Computed values

When TbRh3B2 in P6/mmm is calculated with r2SCAN+rVV10, the transport spin polarization (negative if minority spins dominate) is 0.00 %, the Fermi velocity (RMS average) is 5.95 10⁵ m/s, the lowest intraband plasma frequency over all polarization directions is 3.00 eV, the ρλ figure of merit is 12.3 10⁻¹⁶ Ω m², the resistivity × electron MFP, best axis is 5.7 10⁻¹⁶ Ω m² and the ρλ along the worst axis is 28.8 10⁻¹⁶ Ω m².
When Lu3ZrN4 in Pm-3m is calculated with r2SCAN, the transport spin polarization (negative if minority spins dominate) is 0.00 %, the lowest intraband plasma frequency over all polarization directions is 4.83 eV, the largest principal value of the plasma frequency tensor is 4.83 eV, the ρλ figure of merit is 19.8 10⁻¹⁶ Ω m², the resistivity × electron MFP, best axis is 19.8 10⁻¹⁶ Ω m² and the ρλ along the worst axis is 19.8 10⁻¹⁶ Ω m².
When BaTaO3 in Pm-3m is calculated with r2SCAN, the transport spin polarization (negative if minority spins dominate) is 0.00 %, the lowest intraband plasma frequency over all polarization directions is 4.89 eV, the largest principal value of the plasma frequency tensor is 4.89 eV, the ρλ figure of merit is 15.1 10⁻¹⁶ Ω m², the resistivity × electron MFP, best axis is 15.1 10⁻¹⁶ Ω m² and the ρλ along the worst axis is 15.1 10⁻¹⁶ Ω m².
When Ba$_{2}$BiMgO$_{6}$ in Fm$\bar{3}$m, no. 225 is calculated with r2SCAN, the transport spin polarization (negative if minority spins dominate) is -100 %, the lowest intraband plasma frequency over all polarization directions is 1.52 eV, the largest principal value of the plasma frequency tensor is 1.52 eV, the ρλ figure of merit is 35.0 10⁻¹⁶ Ω m², the resistivity × electron MFP, best axis is 35.0 10⁻¹⁶ Ω m² and the ρλ along the worst axis is 35.0 10⁻¹⁶ Ω m².